Computed values

formula	symmetry	method	result
TlGeBr2Cl	Cm	r²SCAN+rVV10	nearest neighbours (Ge–Cl) 2.34 Å; nearest neighbours (Ge–Br) 2.57 Å; nearest neighbours (Tl–Cl) 3.22 Å
Sr₂LaRhO₆	P2₁/c, No. 14	r2SCAN meta-GGA	nearest neighbours (Rh–O) 1.96 Å; nearest neighbours (La–O) 2.35 Å; nearest neighbours (Sr–O) 2.54 Å
Ba₃Sr₄Ca₅	P1̄, No. 2	r2SCAN meta-GGA	nearest neighbours (Ba–Ca) 3.63 Å; nearest neighbours (Ca–Ca) 3.79 Å; nearest neighbours (Sr–Sr) 3.81 Å; nearest neighbours (Ba–Sr) 4.17 Å
CuC₁₂N₄H₈Br₂	P1̄, No. 2	r²SCAN+rVV10	nearest neighbours (C–H) 1.08 Å; nearest neighbours (C–N) 1.16 Å; nearest neighbours (C–C) 1.38 Å; nearest neighbours (Cu–N) 1.99 Å; nearest neighbours (Cu–Br) 2.44 Å
PuGe2	I41/amd	r2SCAN meta-GGA	nearest neighbours (Ge–Ge) 2.47 Å; nearest neighbours (Pu–Ge) 3.14 Å
C₂₀H₁₁Cl₂F₃N₄	P1̄, No. 2	r²SCAN+rVV10	nearest neighbours (C–H) 1.08 Å; nearest neighbours (C–N) 1.16 Å; nearest neighbours (C–F) 1.34 Å; nearest neighbours (N–N) 1.34 Å; nearest neighbours (C–C) 1.35 Å; nearest neighbours (C–Cl) 1.72 Å
K₂NiBr₆	Fm3̄m, No. 225	r²SCAN+U+rVV10	nearest neighbours (Ni–Br) 2.43 Å; nearest neighbours (K–Br) 3.54 Å
Sr₄(BO₃)₂(O₂)	P1̄, No. 2	r2SCAN meta-GGA	nearest neighbours (B–O) 1.37 Å; nearest neighbours (O–O) 1.49 Å; nearest neighbours (Sr–O) 2.45 Å